AgNaSe3Te in P21/m was studied in r2SCAN+rVV10, where its theoretical min. direct gap equals 0.47 eV and its theoretical SOC-corrected band gap equals 0.38 eV.
AlCCo2Mn in P4/mmm was studied in r2SCAN meta-GGA, where its theoretical band gap equals 0.00 eV.
GeHP in Cmc21 was studied in HSE06 hybrid DFT, where its theoretical min. direct gap equals 2.09 eV and its theoretical SOC-corrected band gap equals 1.93 eV.
Within r2SCAN meta-GGA, Au3Rh3Sc2 in Pmmm is found to have a cell volume per atom of 16.1 Å^3/atom.
Within HSE06 hybrid DFT, KLiTiTe3 in P21/m is found to have a theoretical min. direct gap of 0.55 eV, a theoretical SOC-corrected band gap of 0.32 eV and a theoretical spin-orbit-corrected direct band-gap energy of 0.36 eV.
Ni3RuSi2 in Pmc21 was studied in r2SCAN meta-GGA, where its ε′(633 nm) equals 3.7 and its Im(ε) at 633 nm equals 20.
Ge3Ni4PtY2 in P-4m2 was studied in r2SCAN meta-GGA, where its optical reflectivity R at 450 nm equals 48 %, its optical reflectivity R at 550 nm equals 53 %, its optical reflectivity R at 633 nm equals 58 % and its optical reflectivity R at 650 nm equals 57 %.
Within r2SCAN+U+rVV10, Br8Cu3Tl2 in C2/m is found to have an ε2^inter(3 eV) of 1.1 and an ε2^inter(5 eV) of 2.9.
I4IrRa4 in C2/m was studied in r2SCAN+rVV10, where its theoretical band gap equals 0.00 eV.
C16H20Gd2O20S2 in P-1 was studied in r2SCAN+rVV10, where its distance between the nearest hydrogen and oxygen atoms equals 0.97 Å, its distance between the nearest hydrogen and carbon atoms equals 1.08 Å, its distance between the nearest carbon and oxygen atoms equals 1.25 Å, its shortest C–C bond length equals 1.39 Å, its distance between the nearest oxygen and sulfur atoms equals 1.45 Å and its distance between the nearest gadolinium and oxygen atoms equals 2.34 Å.
NbAsO4 in Pnna was studied in r2SCAN meta-GGA, where its size of the As NMR quadrupolar coupling CQ equals 205 MHz and its highest nuclear quadrupole resonance frequency of arsenic equals 113 MHz.
Within r2SCAN meta-GGA, CuPd2Pt5 in I4/mmm is found to have an ε′(633 nm) of -21 and an Im(ε) at 633 nm of 22.
CaEu2O6Ta in P21/c was studied in r2SCAN meta-GGA, where its density of states at the Fermi level with spin-orbit coupling equals 1.04 per eV per atom.
Within r2SCAN meta-GGA, Ac2N2Se in C2/c is found to have an average net Bader charge per Ac atom of 1.95 e, an average net Bader charge per N atom of -1.24 e and an average net Bader charge per Se atom of -1.42 e.
Within r2SCAN meta-GGA, NiRuGe2 in Pmc21 is found to have a Fermi-level density of states of 0.14 per eV per atom.
Within r2SCAN meta-GGA, Cr3FeW2 in R-3m is found to have an ε2^inter(0.5 eV) of 79, an ε2^inter(0.75 eV) of 60, an ε2^inter(1 eV) of 47, an ε2^inter(1.25 eV) of 41, an ε2^inter(1.5 eV) of 40 and an ε2^inter(2 eV) of 37.